Computed values

formula; symmetry; method; result
MnFeCo₆; P4/mmm; MEAM (force field); "arithmetic mean of the Voigt and Reuss shear moduli 77.50 GPa; Hill-averaged Young's modulus 205.9 GPa"
Sr₂SiCO₆; R32; HSE06@PBE; calculated band gap 5.13 eV